First-principles data

DFT (r2SCAN) run on Au₂PdCa₅ (No. 55) finished: formation energy per atom = -0.6 eV atom⁻¹
DFT (r2SCAN) run on PtPd₂NaSi₂ (No. 44) finished: formation energy per atom = -0.7 eV atom⁻¹
r2SCAN+rVV10 run on ScCeI₆ (No. 162) finished: formation energy per atom = -1.5 eV atom⁻¹
DFT (r2SCAN) run on Ni₃Sc₈ (No. 12) finished: formation energy per atom = -0.3 eV atom⁻¹
DFT (r2SCAN) run on BiLuO₃ (No. 148) finished: formation energy per atom = -2.5 eV atom⁻¹
r2SCAN+rVV10 run on NbLiCsCl₆ (No. 163) finished: formation energy per atom = -1.9 eV atom⁻¹
r2SCAN+U+rVV10 run on VHgCsCl₆ (No. 5) finished: formation energy per atom = -1.4 eV atom⁻¹
r2SCAN+rVV10 run on NpK₂I₂Cl₄ (No. 12) finished: formation energy per atom = -2.0 eV atom⁻¹
DFT (r2SCAN) run on Ga₂SeS₂ (No. 9) finished: formation energy per atom = -0.8 eV atom⁻¹
DFT (r2SCAN) run on Ir₃Rh₂Nb₃ (No. 47) finished: formation energy per atom = -0.6 eV atom⁻¹
DFT (r2SCAN) run on Ta₃AsS₃ (No. 176) finished: formation energy per atom = -1.0 eV atom⁻¹
DFT (r2SCAN) run on Ba3Ca2Au3 (Cmcm) finished: formation energy per atom = -0.6 eV atom⁻¹
r2SCAN+rVV10 run on Cd₂PbNaCl₈ (No. 10) finished: formation energy per atom = -1.4 eV atom⁻¹
DFT (r2SCAN) run on SnMgHo (No. 139) finished: formation energy per atom = -0.7 eV atom⁻¹
DFT (r2SCAN) run on NiAgCa₂N₂ (No. 47) finished: formation energy per atom = -0.6 eV atom⁻¹
r2SCAN+U run on MgCoSn2V3(PO4)6 (P1) finished: formation energy per atom = -2.4 eV atom⁻¹
r2SCAN+rVV10 run on ZnAg₂I₄ (No. 121) finished: formation energy per atom = -0.4 eV atom⁻¹
r2SCAN+U run on V₂Ca₃Si₄O₁₄ (No. 15) finished: formation energy per atom = -3.1 eV atom⁻¹
DFT (r2SCAN) run on AlCu₈Si₂ (No. 71) finished: formation energy per atom = -0.1 eV atom⁻¹
DFT (r2SCAN) run on AlCoLa₄ (No. 11) finished: formation energy per atom = -0.1 eV atom⁻¹
DFT (r2SCAN) run on CrGeOS (No. 8) finished: formation energy per atom = -0.9 eV atom⁻¹
DFT (r2SCAN) run on Na₃AsF₆ (No. 14) finished: formation energy per atom = -2.6 eV atom⁻¹
r2SCAN+rVV10 run on Cd(OH)Br (P63mc) finished: formation energy per atom = -1.2 eV atom⁻¹
DFT (r2SCAN) run on AuYBaSi₃ (No. 69) finished: formation energy per atom = -0.7 eV atom⁻¹